Computed values

With PBE, we obtain for Mg₃O₂Se in P-3m1 (in the Mg₃O₂S lattice) a mean distance to the nearest neighbour of 2.252 Å and a mean distance from the Se site to its 6 nearest neighbours of 2.535 Å.
Calculations on a sheet of CaBr2 (on the lattice of PbBr2) with PBE yield a mean distance to the nearest neighbour of 2.973 Å, a height between the outermost atoms of 2.925 Å and a mean distance from the Ca site to its 6 nearest neighbours of 2.973 Å.
With r2SCAN+D3(BJ), we obtain for In₃GaSe₂S₂ in R3m (+2.4% (0001) biaxial strain, out-of-plane dimension fixed) a mean distance to the nearest neighbour of 2.566 Å, a shortest distance from Ga to its first shell of neighbours of 2.458 Å and a longest distance from Ga to its first shell of neighbours of 2.631 Å.
With PBE, we obtain for Cd4Zn4STe7 in Cm (+2% biaxial strain in the (100) plane, other dimensions held) a mean distance to the nearest neighbour of 2.689 Å, a shortest distance from Zn to its first shell of neighbours of 2.419 Å and a longest distance from Zn to its first shell of neighbours of 2.785 Å.
With PBEsol, we obtain for a two-dimensional structure of FeClI a mean distance to the nearest neighbour of 2.564 Å, a height between the outermost atoms of 2.961 Å, a lattice constant a of 3.705 Å and a mean distance from the Fe site to its 6 nearest neighbours of 2.609 Å.
With PBEsol, we obtain for Sc3GaN4 in Pmmm (on the lattice of Sc3InN4) a mean distance to the nearest neighbour of 2.241 Å and a mean distance from the Ga site to its 6 nearest neighbours of 2.243 Å.
With r2SCAN, we obtain for a two-dimensional structure of Mo₂ReS₃Se₃ (both in-plane lattice constants changed by +1.5%) a mean distance to the nearest neighbour of 2.441 Å, a height between the outermost atoms of 3.297 Å, a shortest distance from Se to its first shell of neighbours of 2.526 Å and a longest distance from Se to its first shell of neighbours of 2.553 Å.
With PBEsol, we obtain for TiSiC₂ in R3m (in the HfSiC₂ lattice) a mean distance to the nearest neighbour of 2.002 Å and a mean distance from the Ti site to its 4 nearest neighbours of 2.083 Å.